DFT results

Ti$_{8}$PdSi$_{2}$Sb$_{4}$ in I-42m; r²SCAN; electronic DOS at the Fermi energy 0.79 per eV per atom
Zr$_{2}$RhZn$_{2}$In$_{6}$ in P4/mmm; r²SCAN; electronic DOS at the Fermi energy 0.31 per eV per atom
ScZrRuRh in P4mm; r²SCAN; electronic DOS at the Fermi energy 0.31 per eV per atom
Sc$_{5}$Hf$_{5}$Sn$_{6}$ in Amm2; r²SCAN; electronic DOS at the Fermi energy 0.49 per eV per atom
Ta2Pt9In in P4/mmm; r²SCAN; electronic DOS at the Fermi energy 0.57 per eV per atom
PaPSe in I4/mmm; r²SCAN; electronic DOS at the Fermi energy 0.69 per eV per atom
Y6InAl in P4/mmm; r²SCAN; electronic DOS at the Fermi energy 0.72 per eV per atom
La$_{3}$Pt$_{2}$Ge$_{3}$ in Cmcm; r²SCAN; electronic DOS at the Fermi energy 0.29 per eV per atom
Hf$_{2}$RhPd$_{5}$ in Pbam; r²SCAN; electronic DOS at the Fermi energy 0.42 per eV per atom
YNiAs2 in P4/nmm; r²SCAN; electronic DOS at the Fermi energy 0.77 per eV per atom
Y3Ni2Si4 in C2/m; r²SCAN; electronic DOS at the Fermi energy 0.50 per eV per atom
MgAg$_{5}$Sn in C2/c; r²SCAN; electronic DOS at the Fermi energy 0.28 per eV per atom